{"formula": "the gas-phase dissociation nBuOH → CH3CH2CH2CH2O + H", "case": "parent molecule: 1-butanol", "xc": "PBE0-D3(BJ)//ωB97X-D3(BJ)", "remark": "not checked against measurements", "BDE(0 K) [eV]": 4.17}
{"formula": "gas-phase dissociation MoO2(NMe2)2 → MoO2(NMe2) + NMe2", "xc": "B2GP-PLYP-D3(BJ)//ωB97X-D3(BJ)", "remark": "not checked against measurements", "BDE(0 K) [eV]": 3.55}
{"formula": "the gas-phase dissociation IrF3 → IrF2 + F", "xc": "PBE0-D3(BJ)//ωB97X-D3(BJ)", "remark": "not checked against measurements", "BDE(0 K) [eV]": 3.08}
{"formula": "gas-phase dissociation Si(OMe)3(OPh) → Si(OMe)3 + OPh", "xc": "PBE0-D3(BJ)//ωB97X-D3(BJ)", "remark": "not checked against measurements", "BDE(0 K) [eV]": 4.34}
{"formula": "gas-phase dissociation HCOOMe → OCH3 + HCO", "case": "parent molecule: methyl formate", "xc": "CCSD(T)//ωB97X-D3(BJ)", "remark": "not checked against measurements", "BDE(0 K) [eV]": 4.25}
{"formula": "unimolecular gas-phase decomposition of NSi2H6 to SiH3N + SiH3", "case": "parent molecule: disilylaminyl radical", "xc": "CCSD(T)//ωB97X-D3(BJ)", "remark": "not checked against measurements", "BDE(0 K) [eV]": 4.01}
{"formula": "splitting of a free C2F5Cl molecule into neutral CF2ClCF2 and F fragments", "case": "parent molecule: chloropentafluoroethane", "xc": "PBE0-D3(BJ)//ωB97X-D3(BJ)", "remark": "not checked against measurements", "BDE(0 K) [eV]": 5.12}
{"formula": "the gas-phase dissociation SiOF2 → SiOF + F", "xc": "B2GP-PLYP-D3(BJ)//ωB97X-D3(BJ)", "remark": "not checked against measurements", "BDE(0 K) [eV]": 6.13}
{"formula": "splitting of a free ZnClI molecule into neutral ZnI and Cl fragments", "xc": "r2SCAN-D4//ωB97X-D3(BJ)", "remark": "not checked against measurements", "BDE(0 K) [eV]": 4.29}
{"formula": "gas-phase dissociation MoOCl(NMe2) → MoOCl + NMe2", "xc": "r2SCAN-D4//ωB97X-D3(BJ)", "remark": "not checked against measurements; a ground state's spin is unsure", "BDE(0 K) [eV]": 3.25}
{"formula": "splitting of a free CF2ClI molecule into neutral CF2I and Cl fragments", "xc": "ωB97M-V//ωB97X-D3(BJ)", "remark": "not checked against measurements", "BDE(0 K) [eV]": 3.43}
{"formula": "gas-phase dissociation i-Si4H10 → SiH(SiH3)2 + SiH3", "xc": "CCSD(T)//ωB97X-D3(BJ)", "remark": "not checked against measurements", "BDE(0 K) [eV]": 3.14}
{"formula": "splitting of a free SiOF(OH) molecule into neutral SiF(OH) and O fragments", "xc": "PBE0-D3(BJ)//ωB97X-D3(BJ)", "remark": "not checked against measurements", "BDE(0 K) [eV]": 5.36}
{"formula": "splitting of a free BiBr3 molecule into neutral BiBr2 and Br fragments", "xc": "PBE0-D3(BJ)//ωB97X-D3(BJ)", "remark": "not checked against measurements", "BDE(0 K) [eV]": 2.59}
{"formula": "gas-phase dissociation Ga(C5Me5) → Ga + C5Me5", "xc": "ωB97M-V//ωB97X-D3(BJ)", "remark": "not checked against measurements", "BDE(0 K) [eV]": 3.34}
{"formula": "gas-phase dissociation SeCl(OiPr) → Se(OiPr) + Cl", "xc": "B2GP-PLYP-D3(BJ)//ωB97X-D3(BJ)", "remark": "not checked against measurements", "BDE(0 K) [eV]": 2.55}
{"formula": "gas-phase dissociation MgMe(NH2) → Mg(NH2) + CH3", "xc": "PBE0-D3(BJ)//ωB97X-D3(BJ)", "remark": "not checked against measurements", "BDE(0 K) [eV]": 2.60}
{"formula": "gas-phase dissociation WO2(OiPr)2 → WO2(OiPr) + OiPr", "xc": "B2GP-PLYP-D3(BJ)//ωB97X-D3(BJ)", "remark": "not checked against measurements", "BDE(0 K) [eV]": 4.95}
{"formula": "gas-phase dissociation InEt2Cl → InEt2 + Cl", "xc": "PBE0-D3(BJ)//ωB97X-D3(BJ)", "remark": "not checked against measurements", "BDE(0 K) [eV]": 4.30}
{"formula": "gas-phase dissociation Al(C5Me5)Me → Al(C5Me5) + CH3", "xc": "r2SCAN-D4//ωB97X-D3(BJ)", "remark": "not checked against measurements", "BDE(0 K) [eV]": 1.17}
{"formula": "gas-phase dissociation Mo(O)EtCl → MoEtCl + O", "xc": "CCSD(T)//ωB97X-D3(BJ)", "remark": "not checked against measurements; some of this molecule's thresholds have a large triples correction; a ground state's spin is unsure", "BDE(0 K) [eV]": 6.50}
{"formula": "gas-phase dissociation Ta(NEt)H3 → TaH3 + NEt", "xc": "r2SCAN-D4//ωB97X-D3(BJ)", "remark": "not checked against measurements", "BDE(0 K) [eV]": 6.43}
{"formula": "the gas-phase dissociation SrI2 → SrI + I", "xc": "CCSD(T)//ωB97X-D3(BJ)", "remark": "not checked against measurements", "BDE(0 K) [eV]": 3.61}
{"formula": "gas-phase dissociation Zn(SiMe3) → Zn + SiMe3", "xc": "ωB97M-V//ωB97X-D3(BJ)", "remark": "not checked against measurements", "BDE(0 K) [eV]": 0.60}
{"formula": "the gas-phase dissociation YF → Y + F", "xc": "r2SCAN-D4//ωB97X-D3(BJ)", "remark": "not checked against measurements; an atom's spin-orbit lowering may be too small", "BDE(0 K) [eV]": 6.63}
{"formula": "Bi–S bond in gas-phase BiS", "xc": "r2SCAN-D4//ωB97X-D3(BJ)", "remark": "not checked against measurements", "BDE(0 K) [eV]": 3.38}
{"formula": "splitting of a free GaH3(PH3) molecule into neutral GaH2(PH3) and H fragments", "xc": "PBE0-D3(BJ)//ωB97X-D3(BJ)", "remark": "not checked against measurements", "BDE(0 K) [eV]": 3.27}
{"formula": "gas-phase dissociation HfMe(OMe) → HfMe + OCH3", "xc": "ωB97M-V//ωB97X-D3(BJ)", "remark": "not checked against measurements", "BDE(0 K) [eV]": 5.11}
{"formula": "splitting of a free CH2FCHF2 molecule into neutral CH2FCF2 and H fragments", "case": "parent molecule: 1,1,2-trifluoroethane", "xc": "CCSD(T)//ωB97X-D3(BJ)", "remark": "not checked against measurements", "BDE(0 K) [eV]": 4.33}
{"formula": "the gas-phase dissociation SiF2(SH) → SiF(SH) + F", "xc": "CCSD(T)//ωB97X-D3(BJ)", "remark": "not checked against measurements", "BDE(0 K) [eV]": 4.62}
{"formula": "splitting of a free HNO molecule into neutral NO and H fragments", "xc": "r2SCAN-D4//ωB97X-D3(BJ)", "remark": "not checked against measurements", "BDE(0 K) [eV]": 1.88}
{"formula": "gas-phase dissociation AlCl(NEt2) → AlCl + NEt2", "xc": "B2GP-PLYP-D3(BJ)//ωB97X-D3(BJ)", "remark": "not checked against measurements", "BDE(0 K) [eV]": 1.91}